Simulation summary

DFT-r2SCAN gives an O atom (bonded to 3 In and 1 Zn; 2.90 Å from the defect) at interstitial H (charge +1; as a hydroxyl; nearest metals Zn at 2.5 Å, Zn at 2.5 Å, Zn at 2.5 Å, In at 2.7 Å and In at 2.8 Å) in amorphous In-Zn-O with In:Zn = 1:1 (remark: not checked against measurements; a learned potential made the glass; includes a lasting rearrangement of the glass; without the cell's charged background, about 0.2 eV higher per unit of positive charge; with the core hole its sign may differ) an initial-state O 1s core-level binding energy shift relative to the O average in the defect-free film of 0.17 eV and an initial-state ΔBE(O 1s) vs. the same atom without the defect of 0.05 eV.

r²SCAN+rVV10 predicts that the band of the bend of OH bonded to Hf and Ta (mixed with the Hf-O stretch of O bonded to Hf and Ta; the lower in wavenumber of 2 such; one mode per cell) at the reacting site after the step Ta-O-H* + HfCl4 → Ta-O-HfCl3* + HCl (earlier: TaCl5 binds at O-H and loses Cl as HCl, then H2O replaces the grafted group's Cl with OH, releasing HCl (four times)) on low-cristobalite SiO2(101) (single-silanol coverage: 4.9 nm⁻²) (simulation cell of 1.6 nm²) (remark: not checked against measurements; the product may have lower forms) has an IR intensity per cell with the field normal to the surface of 23 km/mol.

r²SCAN on HSE06 geometries gives lanthanum at the hafnium position next to a lithium interstitial defect in monoclinic HfO2 (charge +2, spin 1, about C1 symmetry, nucleus: O with 2 Hf at 2.05 to 2.10 Å, 1 O at 2.10 Å and 1 La at 2.35 Å, 3.31 Å from the atom with the most spin) an oxygen-17 quadrupole coupling constant (QCC) of -7.16 MHz and an integrated spin magnetization in the atom's Voronoi volume of 0.449 electrons.

transition-state theory on HSE06-D3(BJ)//r²SCAN+rVV10 predicts that the reaction O-H* + Si(OMe)4 → O-Si(OMe)3* + MeOH (first ligand exchange) on hydroxylated α-Al2O3(0001), with 15.3 bridging OH per nm² (1.37 nm² cell) (remark: r2SCAN+rVV10 missed its lab check on barriers) has a log10 k for the surface reaction of the adsorbed reactant (k in s⁻¹, 100 °C) of 3.6, a log10 k for the surface reaction of the adsorbed reactant (k in s⁻¹, 200 °C) of 5.5, a log10 k for the surface reaction of the adsorbed reactant (k in s⁻¹, 300 °C) of 6.7 and a log10 k for the surface reaction of the adsorbed reactant (k in s⁻¹, 400 °C) of 7.5.

PBEsol on HSE06 geometries predicts that magnesium at the aluminum position next to zinc at the aluminum position in 2H-AlN (charge 0, spin 1, about Cs symmetry, nucleus: Al with 4 N at 1.84 to 1.92 Å, 3.84 Å from the atom with the most spin, mean of 2 alike) has a quadrupole coupling constant C_Q(²⁷Al) of 4.37 MHz and an integrated spin magnetization in the atom's Voronoi volume of 0.002 electrons.

r²SCAN+rVV10 predicts that an unsupported 8-cation-layer (101) slab cleaved from ferroelectric o-Hf0.5Zr0.5O2 (Pca21) (P ∥ c, alt. Hf/Zr planes, O swapped for 2 F on both sides, 2× per side per 37 Å²) (remark: not checked against measurements; it may have no barrier to the lower form; only metastable) has a polar displacement at the film center normalized to the bulk value (along the bulk polar direction) of 44 %, an in-plane polar displacement of cations relative to anions at the film centre (magnitude) of 0.135 Å and a cation off-centring towards the positive face, measured relative to the anions at the film centre of 0.045 Å.

harmonic transition-state theory on RPBE//rev-vdW-DF2 gives HCOOH* dissociation into HCO* and OH* on Ru(10-15) with 5.9 preadsorbed C2H5 per nm² (A = 1.35 nm²) (remark: the layer has a lower arrangement that the search missed; the barrier may be too high, as the path starts above the reactants' lowest state; the layer rearranges into a higher form than its reference, and a lower one may exist; the search may have missed a lower arrangement of the layer; any barrier to entering the layer is left out) a log10 of the probability of reaction per impinging gas molecule at 300 °C, provided the layer does not block it of -20.6.

PBEsol on r²SCAN geometries predicts that one impact of a neutral 50 eV Ar atom on clean Cu(111) surface (incidence angle 30° from the surface normal, impact parameters 0.44 and 1.77 Å to two top-layer Cu atoms, slab at 0 K, at peak force on the projectile) (remark: not checked against measurements; one trajectory, not a mean) has a potential energy relative to the slab at rest and the projectile at infinity of 26.79 eV.

DFT-r2SCAN gives oxygen interstitial near the heterointerface of an amorphous HfO2 film on amorphous InGaZn4O7 (within amorphous InGaZn4O7, 1.0 Å off interface 2, attached to 2 O in charge state q = +2, to 2 Hf and 1 Zn in charge state q = -2) (remark: one site in one model; the glass itself may hold the carrier; includes a wider rearrangement of the stack; the defect moves or rebonds away from this site; not converged with the cell's size; its depth differs with its charge; the same calculation in HSE06 missed its lab check) a thermodynamic charge-state transition energy (0/-2) measured from the valence band top of amorphous InGaZn4O7 of 1.08 eV.

DFT-r2SCAN predicts that an O atom (bonded to 1 In and 3 Zn; 3.78 Å from the defect) at interstitial H (charge +1; as a hydroxyl; nearest metals Zn at 2.3 Å, Zn at 2.4 Å, Zn at 2.5 Å, Zn at 2.6 Å and Zn at 3.1 Å) in amorphous In-Zn-O with In:Zn = 1:5 (remark: not checked against measurements; a learned potential made the glass; without the cell's charged background, about 0.2 eV higher per unit of positive charge; with the core hole its sign may differ) has an initial-state O 1s core-level binding energy shift relative to the O average in the defect-free film of 0.69 eV and an initial-state ΔBE(O 1s) vs. the same atom without the defect of 0.55 eV.

DFT-PBEsol predicts that H diffusion along the coincidence interface of W(001) with TiN(001) (matched at 8:9 surface cells, rotated by 45°, TiN strained by -0.2% and -0.2%) (remark: the same calculation in r2SCAN missed its lab check; an idealized interface) has a H_i migration barrier, [010] direction of 0.55 eV and a H_i migration barrier, [-100] direction of 0.55 eV.

RPBE on rescaled r²SCAN geometries predicts that S trapped at a vacancy of Ti in TiSi2 (Cmcm) (S next to 8 Si, including the vacancy's formation, S taken from H2S with release of H2, removed Ti referred to the pure element) (remark: not checked against measurements) has a dissolution energy neglecting zero-point vibrations of 4.68 eV and a solution energy including r2SCAN zero-point energy of 4.60 eV.

HISS predicts that B substituting for the Si atom at a dangling-bond site (three Si back bonds) near the HfO2/Si(001) interface (depth 0.7 Å in the Si, lower (001) face against HfO2, interface 2) (remark: one site in one model; one charge is only metastable; the same calculation in HSE06 missed its lab check) has an energy of the -1/-2 charge transition level above the valence-band maximum of silicon of 1.74 eV.

r²SCAN+rVV10 predicts that the band of the rock of CH3 bonded to N (the 2nd highest in wavenumber of 4 such; one mode per cell) at the reacting site after the step SiMe3(NMe2) → SiMe3* + NMe2* on unpassivated Ge(100) reconstructed into asymmetric dimers with p(2×2) periodicity (simulation cell of 1.3 nm²) (remark: not checked against measurements; the product may have lower forms) has an IR intensity per cell with the field normal to the surface of 2.0 km/mol.

LAK on r²SCAN geometries gives a Zn atom (bonded to 5 O at 2.02 to 2.31 Å) in a-InGaZnO (In:Ga:Zn = 1:1:2) (no defects, quench #8) (remark: such values missed their lab check; a learned potential made the glass) a zinc-67 quadrupolar coupling C_Q of 23.2 MHz.

LAK on r²SCAN geometries predicts that an O atom (bonded to 1 In and 2 Ga; 3.10 Å from the defect) at an O vacancy (charge 0; the missing O was bonded to 1 In and 2 Ga; nearest metals Ga at 1.5 Å, In at 1.9 Å, Ga at 2.4 Å, Ga at 3.3 Å and Ga at 3.7 Å) in a-InGaZnO (In:Ga:Zn = 2:3:1) (remark: such values missed their lab check; a learned potential made the glass) has a C_Q(¹⁷O) of 6.25 MHz.

HSE06-D3(BJ)//r²SCAN+rVV10 predicts that the reaction N-H* + TiCp(NMe2)3 → N-Ti(C5H5)(NMe2)2* + HNMe2 (first ligand exchange) on (0001) face of β-Si3N4 bearing 6.0 NH2 and 6.0 NH per 100 Å² (simulation cell of area 1.50 nm²) (remark: not checked against measurements) has an energy change on reactant adsorption (adsorbed minus separated) of -0.87 eV, a ΔE from infinitely separated reactants to infinitely separated products of -0.13 eV, an energy of reaction ΔE_r at the most favourable site studied (reactants and products both separated) of -0.51 eV and a reaction energy ΔE_r before product desorption, referenced to the separated reactants of 0.62 eV.

r²SCAN-D4/SMD//B3LYP-D4 predicts that the Al(OH)2(H2O)-NHAl(OH)2(H2O) + HF2⁻ + NH4⁺ reaction (aqueous, Al-N cleavage, AlN cluster model) (explicit solvation by 3 extra waters, 1 molar etchant in preassociated form, bond from metal to entering group formed first) (remark: this method missed its lab check; the metal has fewer neighbors than in many solids, so may react far more easily than its film; the metal may hold too few waters; ωB97M-V's barriers on metals are below measured ones; forms with a further bridge, which can be much lower, were left out) has a common logarithm of the transition-state theory (TST) rate per bond per second with 1 molar pre-associated etchant at 25 °C of 5.3.

RPBE ΔSCF on r²SCAN+rVV10 geometries predicts that a C atom (bonded to H and 2 C, and to Al and Ru of the surface; one of 2 alike) of intact adsorbed RuCp2 on clean (110)-oriented RuAl surface (adsorbate coverage of 1.00 per nm²) (remark: not checked against measurements; partly dissociated, with a bond stretched by over 18%; at best metastable, as a reacted form is lower) has a vacuum-referenced C 1s binding-energy shift (work function of the adsorbate-free surface added) vs. C bonded to H, 2 C and Ru in gas-phase bis(cyclopentadienyl)ruthenium of -1.01 eV.

DFT-PBEsol predicts that ruthenium atoms randomly occupying tungsten lattice sites in W (Im-3m) (c = 12.0/100 per lattice site) has a typical Ru–Ru nearest-neighbor distance of 2.87 Å, a typical distance d(Ru–W) to the closest W atom of 2.65 Å and a typical W–W nearest-neighbor distance of 2.68 Å.

collision-limit rate theory on CCSD(T)//ωB97X-D3(BJ) predicts that the gas-phase ligand exchange HfHF3 + BH3 → HfH2F2 + BH2F (remark: not checked against measurements; no saddle was found, and the real rate may be far lower; the pair may be trapped as a complex) has a log10 of the upper-bound bimolecular rate constant in cm³/(molecule·s) at 100 °C (high-pressure limit) of -20.5, a log10 of the upper-bound bimolecular rate constant in cm³/(molecule·s) at 200 °C (high-pressure limit) of -18.0, a log10 of the upper-bound bimolecular rate constant in cm³/(molecule·s) at 300 °C (high-pressure limit) of -16.3 and a log10 of the upper-bound bimolecular rate constant in cm³/(molecule·s) at 400 °C (high-pressure limit) of -15.1.

LAK with a full core hole on r²SCAN geometries gives an O atom (neighbours Ga at 1.77 Å (which has 4 O), Zn at 1.94 Å (4 O), Zn at 1.96 Å (3 O)) in InGaZnO4 in a low-density amorphous state at 4.75 g/cm³ (pristine, quenched model 7, 1 eV broadening, energies calibrated against the measured ZnO peak) (remark: not checked against measurements; a learned potential made the glass) an absolute height of the 1st of 2 peaks in the oxygen K-edge absorption spectrum of 0.78 Mb and a cross section at the 2nd of 2 maxima in the O K-edge NEXAFS of 0.94 Mb.

DFT-HSE06 gives oxygen interstitial near the heterointerface of an amorphous HfO2 film on amorphous SiO2 (5.0 Å inward from interface 1 in amorphous SiO2, bonded to 1 O + 1 Si at q = 0 and to 2 Si at q = -2) (remark: one site in one model; this method missed its lab check; includes rebonding) a configuration coordinate displacement ΔQ for the 0/-2 transition of 9.9 amu^½ Å.

DFT-r2SCAN predicts that diffusion of the pair of substitutional Sn and a vacancy on Ni sites along the (110) twin boundary in MnP-type NiSi (remark: not checked against measurements; the defect's lowest form includes an antisite, and might come apart) has a ΔE_seg (reference: same defect in bulk NiSi, negative = segregation favored) of -1.15 eV.